LiTaSe₂ (P6̄m2, hexagonal) by SCAN -> effective mass of electrons 0.56 mₑ
BeCd₂Hg₂Te₅ (P1, triclinic) by mBJ -> effective mass of electrons 0.12 mₑ
Sn₃P₄ (P4̄3m, cubic) by LDA -> effective mass of electrons 0.27 mₑ
Rb3Tl2InO6 (C2/m) by TASK -> effective mass of electrons 0.40 mₑ
LiNbRhTl (F4̄3m, cubic) by MS-B86bl -> effective mass of electrons 0.37 mₑ
ScMoN₃ (Ama2, orthorhombic) by r2SCAN -> effective mass of electrons 1.00 mₑ
Rb₂MnCl₄Br₂ (I4/mmm, tetragonal) by AM05+U+SOC (remark: doubtful: the gap is so narrow that the bands may be inverted) -> effective mass of electrons 0.75 mₑ
AgAlSnTe₂S₂ (C2, monoclinic) by LDA (remark: doubtful) -> effective mass of electrons 0.17 mₑ
Na₂TlPS₄ (I4̄2m, tetragonal) by SG4 (remark: doubtful) -> effective mass of electrons 1.13 mₑ
NaBaP (P4/nmm, tetragonal) by vdW-DF3-opt2 -> effective mass of electrons 0.29 mₑ
Ga₂SSe₂ (Imm2, orthorhombic) by r2SCAN -> effective mass of electrons 0.20 mₑ
NaLi₂F₃ (Immm, orthorhombic) by mBEEF -> effective mass of electrons 0.71 mₑ
NaTaAs₂ (I4̄2d, tetragonal) by PBEsol -> effective mass of electrons 0.87 mₑ
CaSn2Se3 (P-3m1) by PBEsol (remark: doubtful: the gap is so narrow that the bands may be inverted) -> effective mass of electrons 0.14 mₑ
Sr₂AuN (R3̄m, rhombohedral) by LDA -> effective mass of electrons 0.14 mₑ
BiSb3Te4I4 (P3m1) by MS1 -> effective mass of electrons 0.62 mₑ
CaSbNO₂ (Ima2, orthorhombic) by HSE06 -> effective mass of electrons 0.39 mₑ
Ba₂Ag₅SbSe₅S (Cm, monoclinic) by HSE06 -> effective mass of electrons 0.50 mₑ
NaSrSeCl (R3m, rhombohedral) by LDA -> effective mass of electrons 0.31 mₑ
YTeI (P4/nmm, tetragonal) by LDA -> effective mass of electrons 0.46 mₑ
Cu₂HgSiSe₂Te₂ (C2, monoclinic) by MGGAC -> effective mass of electrons 0.14 mₑ
CsAcTeSe (R3m, rhombohedral) by PBEsol -> effective mass of electrons 0.55 mₑ
Mg₂HgSSe₂ (P3m1, trigonal) by WC -> effective mass of electrons 0.09 mₑ
CdSbP (C2, monoclinic) by LMBJ -> effective mass of electrons 0.25 mₑ